- monoclinic HfO2 (P21/c), C on O's site, on the O site with 3 Hf neighbours at a mean 2.08 Å, net spin 1 μB at charge +1 and 0 μB at charge 0, in a metastable form at charge 0: r2SCAN meta-GGA (remark: it has rearranged away from the named sites; one charge is never the lowest (negative U); the carrier changes its orbital on the way; the host also self-traps holes; from an extrapolated curve; such barriers missed their lab check, and real ones can be far lower) ΔE_b for hole capture, q = 0 (classical, from potential energy curves along the configuration coordinate) 0.43 eV
- bare Cu(111), tetraisopropoxohafnium adsorbed on a full inhibitor layer of acetylacetone (enol) (bound by Hacac → C5H7O2* + ½ H2; 2.7 per nm²), less one molecule per cell,, 1.48 nm² cell, gas at 10 Pa: transition-state theory on optB88-vdW//r2SCAN+rVV10 (remark: not checked against measurements; with estimated vibrations) log10(θ) at adsorption-desorption equilibrium for the intact molecule, 250 °C, reactions ignored -5.4
- Cl/Si(100) at a coverage of 10.2 atoms/nm² (starting from the clean p(2×2) buckled-dimer surface), one impact of a neutral 25 eV Ar atom, incident along the normal, aimed at a point 0.1 Å from the highest Si atom, on a line that passes 1.85 Å from Cl 1.0 Å above the top and 0.10 Å from Si at the top, slab at 0 K: r2SCAN molecular dynamics (remark: one trajectory, not a mean) end-of-run kinetic energy of the non-escaping atoms at t = 576 fs 5.60 eV, potential-energy increase ΔE_p in the final frame, at 576 fs 8.53 eV, heat carried away to the surrounding material via damping during the entire 576 fs simulation 8.01 eV
- clean NiAl(110), N atom (bonded to 2 C and Si, and to Al of the surface) of intact adsorbed SiH2(NMe2)2, coverage = 1.08/nm2: PBEsol ΔSCF on r2SCAN+rVV10 geometries (remark: its lab check passed, but had no case like this) binding energy of the N 1s photoemission line (zero at the Fermi level, calibrated using one measured line) 399.45 eV
- bare Co(0001), O atom (in CO; bonded to C) of the adsorbed product of the step Ru(dmbd)(CO)3 → Ru(dmbd)(CO)2* + CO* (dmbd = 2,3-dimethylbutadiene), coverage 1.19 per nm²: RPBE ΔSCF on r2SCAN+rVV10 geometries (remark: its lab check passed, but had no case like this; the product may have lower forms) binding energy of the O 1s photoemission line (zero at the Fermi level, calibrated using one measured line) 530.74 eV
- RuAl (Pm3̄m), suspended 0.98 nm diameter [110]-oriented nanowire, 24 atoms/cell, cell formula Al₁₂Ru₁₂: PBEsol on rescaled r2SCAN geometries DOS at E_F 0.818 states/(eV atom)
- glassy AlF₃, reaction Al(NMe2)* + F* + HNMe2(g) → Al(NMe2)2* + HF(g) at a top Al atom (originally bonded to 5 F), surface unit cell of 1.39 nm²: r2SCAN+rVV10 (remark: not checked against measurements; one site of one small amorphous model) reaction energy for uptake of the ligand 0.71 eV
- amorphous In-Zn-O with In:Zn = 1:3, Zn atom (bonded to 4 O; 3.60 Å from the defect) at an O vacancy holding one H (charge +1; as H on metal; the missing O was bonded to 2 In and 1 Zn; nearest metals Zn at 1.8 Å, In at 2.1 Å, Zn at 2.7 Å, In at 2.7 Å and Zn at 2.9 Å): r2SCAN meta-GGA (remark: not checked against measurements; a learned potential made the glass; includes a lasting rearrangement of the glass; without the cell's charged background, about 0.2 eV higher per unit of positive charge; with the core hole its sign may differ) initial-state ΔBE(Zn 1s) vs. the Zn mean in the defect-free film -0.07 eV, change in the atom's initial-state Zn 1s binding energy on introducing the defect 0.09 eV
- Ga-doped rutile TiO₂ with 2 Ga replacing Ti and 1 O vacancy per 8 formula units, most stable candidate in the search, -2% biaxially strained (001) layer with Cm symmetry, rutile prototype axes with b ≥ a: r2SCAN+rVV10 (remark: not checked against measurements; functionals disagree on whether it's polar; undoped rutile TiO2 comes out much too soft; includes local shifts around the defects) average a-axis polar displacement of titanium atoms 0.060 Å, mean polar off-centring of titanium along the b axis 0.060 Å, average c-axis polar displacement of titanium atoms 0.066 Å, P_ion (formal charges) 12.3 μC/cm²
- amorphous WO₃ with 4.1 OH/nm² (model of the native oxide on W), reaction [C4H9O3P]H* + Ru(EtCp)2 → [C4H9O3P]Ru(EtCp)* + EtCpH (Ru(EtCp)2 = bis(ethylcyclopentadienyl)ruthenium) at a full inhibitor layer of butylphosphonic acid (bound by BuPO3H2 + OH* → PC4H10O3* + H2O; 1.4 per nm²), 1.46 nm² surface unit cell: r2SCAN+rVV10 (remark: not checked against measurements; may be too low, as electrons probably enter the slab's coarsely sampled conduction band; one patch of a glass that a learned potential made) transition-state energy referenced to the reactants at infinite separation 1.55 eV, reaction energy from the separated reactants to the adsorbed products 0.62 eV, overall reaction energy, separated reactants to separated products 1.77 eV
- alpha-Al₂O₃, Cᵢ, total magnetic moment 0 μB for q = +4 and 1 μB for q = +3, metastable configuration at q = +4: HSE06 hybrid DFT (remark: the same atoms are lower as another defect; an unsure charge correction) (+4/+3) level relative to the valence band maximum 1.92 eV, (+4/+3) level's depth below the conduction band minimum 6.19 eV
- SiH₃N(C(CH₃)(NCH(CH₃)₂))(CH(CH₃)₂) adsorbed at the NiSi(111) facet with mixed nickel and silicon termination: detailed balance with unit sticking on r2SCAN+rVV10//rev-vdW-DF2 (remark: the same calculation in rev-vdW-DF2 missed its lab check on binding energies) lg(k_des/s⁻¹) at T = 200 °C 3.9, lg(k_des/s⁻¹) at T = 300 °C 6.7, lg(k_des/s⁻¹) at T = 400 °C 8.5
- 4H-SiC, (Ti(Si) + v(C)) complex, 4H polytype, charge +1, spin 1/2, on the hexagonal site of C and the quasi-cubic site of Si, about Cs symmetry, nucleus: Si with 4 C at 1.89 to 1.91 Å, 3.37 Å from the atom with the most spin: r2SCAN on HSE06 geometries (remark: the isotropic part lacks core polarization) A_iso(²⁹Si) -12.5 MHz, axial component b of the ²⁹Si hyperfine tensor (A∥ = a + 2b) -0.74 MHz
- the reaction NH3* → NH2* + H* on Ru(0001) precovered with 1.9 chd per nm², 1.59 nm² cell, chd: 1,3-cyclohexadiene: rev-vdW-DF2 transition-state N–H bond length for the bond being broken 1.55 Å, magnitude of the imaginary vibrational wavenumber at the saddle point, slab kept rigid 1124 cm^-1, total net Bader charge of the adsorbed species in the TS geometry -0.29 e, ZPVE correction to the forward barrier height -0.25 eV
- α-quartz SiO2 (P3221), As on Si's site next to a vacancy of Si, charge 0, spin 1/2, about C1 symmetry, nucleus: Si with 4 O at 1.60 to 1.69 Å, 2.44 Å from the atom with the most spin: DD-PBE0 on HSE06 geometries (remark: the isotropic part lacks core polarization) A_iso(²⁹Si) 9.81 MHz, axial component b of the ²⁹Si hyperfine tensor (A∥ = a + 2b) 0.66 MHz
- reaction SiCl* + H* → HCl* + Si* on Co/Si-terminated CoSi(100) precovered with 16.2 Si per nm², 1.17 nm² surface supercell: optB88-vdW//rev-vdW-DF2 (remark: the same calculation in rev-vdW-DF2 missed its lab check on clean surfaces' barriers; the surface itself rearranges; the layer rearranges into a lower form than its reference; the barrier may be far too high, as the path may not begin at the reactant's lowest pose; the layer is metastable) reverse barrier referenced to the products adsorbed separately 1.16 eV
- bare monoclinic ZrO2(-111), etch step CH3Cl(g) → CH3 (on 1 O) + Cl (on 1 Zr) (CH3Cl breaking its C-Cl bond), 1.33 nm² cell: rev-vdW-DF2//r2SCAN+rVV10 (remark: not checked against measurements) adsorption energy of the reactant in the initial state, negative when bound -0.65 eV, reaction energy with the separated reactants as the zero of energy -1.28 eV
- reaction of Rh(CH₂CHCH₂)₃ with SiH₄ to form Rh(CH₂CHCH₂)₂(SiH₃) and CH₃CHCH₂ in the gas phase: transition-state theory with Eckart tunneling on PBE0-D3(BJ)//ωB97X-D3(BJ) (remark: not checked against measurements; part of the path wasn't followed, so the barrier may be higher) log₁₀ of the second-order rate constant (cm³ molecule⁻¹ s⁻¹) in the infinite-pressure limit at 100 °C -20.4, log₁₀ of the second-order rate constant (cm³ molecule⁻¹ s⁻¹) in the infinite-pressure limit at 200 °C -19.0, log₁₀ of the second-order rate constant (cm³ molecule⁻¹ s⁻¹) in the infinite-pressure limit at 300 °C -18.0, log₁₀ of the second-order rate constant (cm³ molecule⁻¹ s⁻¹) in the infinite-pressure limit at 400 °C -17.2
- Sn-doped rutile TiO₂ (2 Sn replacing Ti in 8 formula units), disorder modeled by one unstressed quasirandom cell, P1 space group, ideal rutile frame with b ≥ a: DFT (PBEsol) (remark: the same calculation in PBEsol on the r2SCAN+rVV10 structure missed its lab check) electronic contribution to the permittivity along a 6.25, ε_∞ (E ∥ b) 6.24, ε_∞ (E ∥ c) 7.35
- pristine (0001) facet of β-phase Si₃N₄, O atom (bonded to O, and to N of the surface) of intact adsorbed O2, coverage = 0.67/nm2: HSE06 ΔSCF on r2SCAN+rVV10 geometries (remark: not checked against measurements; the surface is metastable, as it has a lower form; at best metastable, as a reacted form is lower; less sure, as electrons probably drifted into a level that the hole pulls down) ΔBE(O 1s) vs. gas-phase H₂O (reference O bonded to 2 H) -0.06 eV
- W(110) with 0.9 F per nm² on its terrace, etch step *WF2 + *F → WF3(g) (the W is an adatom, and takes F from the terrace), 1.13 nm² cell: transition-state theory on rev-vdW-DF2//r2SCAN+rVV10 (remark: not checked against measurements; a higher saddle may lie on the way; the products lie above the transition state) log10 of the rate constant for crossing the barrier (in s⁻¹) at 25 °C 0.8, log10 of the rate constant for crossing the barrier (in s⁻¹) at 250 °C 6.1, log10 of the rate constant for crossing the barrier (in s⁻¹) at 600 °C 8.9
- Hf₀.₅Zr₀.₅O₂ in the polar orthorhombic phase (space group Pca2_1, No. 29) with uncompensated V_O on 1.56% of O sites, zero stress, single Hf₁₆Zr₁₆O₆₃ SQS, homogeneous polarization switching via Pbcm, O ions crossing the cation planes: DFT (PBEsol) (remark: the same calculation in r2SCAN+rVV10 missed its lab check; real films switch at far lower fields) intrinsic coercive field for forward switching, from the steepest slope of the energy path 15.3 MV/cm, intrinsic E_c from the steepest slope of the path (backward) 15.3 MV/cm
- gas-phase reaction ScCp2(vinyl) → ScCp2 + vinyl: a collision-limit estimate on PBE0-D3(BJ) (remark: not checked against measurements) log10 k_∞ (s⁻¹), upper bound, 200 °C -12.2, log10 k_∞ (s⁻¹), upper bound, 300 °C -6.7, log10 k_∞ (s⁻¹), upper bound, 400 °C -2.9
- isolated neutral Al–Mn atom pair, for the lowest-energy unrestricted determinant found: scalar-relativistic r2SCAN excess of α over β electrons at an interatomic distance of 0.15 Å 0.00, excess of α over β electrons at an interatomic distance of 0.2 Å 0.00, excess of α over β electrons at an interatomic distance of 0.25 Å 0.00, excess of α over β electrons at an interatomic distance of 0.3 Å 0.00, excess of α over β electrons at an interatomic distance of 0.35 Å 0.00, excess of α over β electrons at an interatomic distance of 0.4 Å 0.00